r²SCAN+rVV10 gives GaIMgO$_6$ (P312) an E$_{form}$ of -1.49 eV per atom.
GGA-PBE gives BaPbY (Pnma) a mass per unit volume of 6.39 g/cm³, a decomposition energy (negative if stable) of 101 meV/atom, a cohesive energy (E$_{coh}$) of 3.45 eV per atom and a DOS at the Fermi level of 0.64 per eV per atom.
r²SCAN+rVV10 gives the (1 1 0) facet of GeS$_2$-II a surface energy γ of 0.60 J/m2.
r²SCAN gives the (100) surface of La2Ru2Al (P21/c) a work function Φ of 2.28 eV.
r²SCAN predicts that IrLuSi$_3$ (I4mm) has a cell volume per atom of 16.6 Å^3/atom.
r²SCAN predicts that Bi$_2$CsF$_7$ (Cmmm) has a cell volume per atom of 19.6 Å^3/atom.
r²SCAN predicts that GeLaPd (Imm2) has a cell volume per atom of 22.1 Å^3/atom.
VASP (PBEsol with hybrid band edges) predicts that CuI with a CuBr content of 20% and sulfur doping of 10^16.5 cm⁻³, for a growth temperature of 350 °C and an anion share of 0.74 has a log10 of the hole concentration in cm⁻³ of 18.83, an acceptor ionization energy E$_A$ of 0.382 eV, a log10 of the compensating charge density in cm⁻³ of 18.47, a log₁₀ of the solubility C$_{sol}$ in cm⁻³ of 18.83 and a supersaturation Δμ of -0.187 eV.
Our DFT code (PBEsol) predicts that Si: silicon with 2 B and 1 N added, and 2 Si removed, in charge state −1, structure fec7cb has a ΔE vs. initial structure of -0.39 eV.
r²SCAN+rVV10 gives LaRhSi (P2$_1$3) a calculated band gap of 0.00 eV. In experiments on it, the band gap is 0 eV (cubic, a metal, no gap).
PET-MAD, on a structure that it relaxed and DFT didn't predicts that the (111) surface of PdGa2 (Fm-3m) has a C adsorption energy from a machine-learned potential (structure relaxed with the same potential) of 3.81 eV, an E$_{ads}$(CH$_3$) from MLIP relaxation of 0.48 eV and a MLP-predicted E$_{ad}$ of C minus that of CH$_3$ on the MLP-relaxed structure of 3.33 eV.
r²SCAN gives LiLaSb (F-43m) a magnetic moment per atom of 0.00 μB per atom.
r²SCAN gives AlLa$_3$Mg$_3$Ni$_2$ (P$\bar{6}$2m) a cell volume per atom of 23.4 Å^3/atom.
r²SCAN predicts that AsBrCa$_2$ (I4$_1$/amd) has a cell volume per atom of 27.9 Å^3/atom.
r²SCAN gives LaP$_2$PdPt (I$\bar{4}$m2) an E$_{form}$ of -1.05 eV per atom.
r²SCAN predicts that SiO2: α-quartz with 2 O removed, structure 2c0060 has a ΔE vs. initial structure of -0.06 eV.
VASP (PBEsol with hybrid band edges) gives beryllium-doped GaP with a dopant concentration of 10^17.4 cm⁻³, annealed at 375 °C after growth at 1000 °C, an anion share of 0 and a hydrogen partial pressure of 10^−1.5 bar a log10 of the hole concentration in cm⁻³ of 17.36, a log10 of the compensating charge density in cm⁻³ of 13.46, a log₁₀ of the solubility C$_{sol}$ in cm⁻³ of 19.73 and a supersaturation Δμ of -0.923 eV.
Our DFT code (PBE-D3) predicts that LaSc[Ir(CN)$_6$]2 has a bulk modulus B of 18.8 GPa, an E$_b$(H$_2$O) of 68.1 kJ mol⁻¹ and a volumetric mass density of 2.37 g/cm³.
VASP (PBEsol) gives GaAs containing 1×10¹³ Ge atoms/cm³ and strained by +0.45% a binding energy of 22.3 meV, an RMS radius of 4.24 nm and a carrier freeze-out temperature of 31.1 K.
r²SCAN+rVV10, with faces that PET-OMat relaxed and DFT didn't predicts that high-temperature monoclinic BiO$_4$P has a formation energy of a 5 nm nanoparticle (slabs relaxed with an MLIP only) of -2.096 eV per atom.
HSE06+D3 predicts that TlOCl (Pmmn) has a calculated band gap of 1.95 eV.
HSE (25% exact exchange in Si, 33% in Ge) defect energies with mass action predicts that 10^19.5 cm⁻³ Ga-doped Si–25 at.% Ge grown at a temperature of 900 °C (remark: an upper limit) has a log10 of the compensating charge density in cm⁻³ of 12.
r²SCAN predicts that In$_3$N$_3$Zr$_4$ (R$\bar{3}$m) has a cell volume per atom of 16.6 Å^3/atom.
r²SCAN+rVV10 gives Au$_2$Cs$_6$Pd (P$\bar{3}$1m) a mass per unit volume of 3.67 g/cm³, a decomposition energy (negative if stable) of 92 meV/atom, a cohesive energy (E$_{coh}$) of 1.92 eV per atom and a DOS at the Fermi level of 0.53 per eV per atom.